{"formula": "strontium bismuth oxide (SrBiO3)", "case": "(11-20) thin film, thickness t ≈ 12 Å (ordered-cell indices), S substitution at the outermost O sites", "xc": "HISS", "ionization energy [eV]": 7.09}
{"formula": "lanthanum copper oxide (La3CuO6)", "sg": "P2/m", "case": "(110) slab, 6.3 Å slab", "xc": "r²SCAN+D3(BJ)-ATM", "ionization energy [eV]": 5.32}
{"formula": "barium bismuth oxide (BaBi2O6)", "sg": "P-31m", "case": "(11-20) slab, 8.4 Å slab", "xc": "N12-SX", "ionization energy [eV]": 8.01}
{"formula": "Pb6S5Te", "sg": "C2/m", "case": "(100) slab, 10.4 Å slab", "xc": "DFT-r2SCAN", "ionization energy [eV]": 4.23}
{"formula": "Ga2SeS", "sg": "P-3m1", "case": "two-dimensional crystal, 1-layer", "xc": "PBEsol+D3(BJ)", "remark": "doubtful", "ionization energy [eV]": 5.86}
{"formula": "zinc indium oxide (Zn2In2O5)", "sg": "R3m", "case": "(11-20) slab, 5.2 Å slab", "xc": "N12", "ionization energy [eV]": 5.35}
{"formula": "Fr4RbBr5", "sg": "Immm", "case": "(001) surface, 12.8 Å film", "xc": "DFT-PBEsol", "ionization energy [eV]": 5.40}
{"formula": "nickel metasilicate", "sg": "C2/c", "case": "(001) slab, 9.7 Å slab", "xc": "DFT-r2SCAN", "remark": "doubtful: the cells may differ in a second way, such as a distortion that only some of them made, so their differences needn't come from the stated change", "ionization energy [eV]": 6.49}
{"formula": "magnesium zinc sulfide (MgZnS2)", "sg": "P3m1", "case": "(11-20) slab, 5.8 Å slab", "xc": "DFT-PBEsol", "ionization energy [eV]": 6.20}
{"formula": "strontium zinc oxide", "sg": "R-3m", "case": "(11-20) slab, 7.6 Å slab", "xc": "DFT (LDA)", "ionization energy [eV]": 5.03}
{"formula": "SrHOCl", "sg": "P63mc", "case": "(11-20) slab, 6.2 Å slab", "xc": "DFT-HSE06", "ionization energy [eV]": 6.85}
{"formula": "barium silver iodide (BaAgI3)", "sg": "C2/m", "case": "(001) slab, 20.3 Å slab", "xc": "r²SCAN+D4", "ionization energy [eV]": 5.48}
{"formula": "In3AsS3", "sg": "Cm", "case": "(010) slab, 6.1 Å slab", "xc": "r²SCAN+rVV10", "ionization energy [eV]": 5.71}
{"formula": "B-type lutetium oxide", "case": "(100) slab, 17.9 Å slab", "xc": "DFT-r2SCAN", "ionization energy [eV]": 5.48}
{"formula": "Ba2MgSeO6", "sg": "Fm-3m", "case": "(110) surface, 5.6 Å film", "xc": "SOGGA", "ionization energy [eV]": 5.07}
{"formula": "cesium gold bromide (Cs5AuBr4)", "sg": "I4/mmm", "case": "(001) slab, 18.0 Å slab", "xc": "DFT-HSE06", "ionization energy [eV]": 4.91}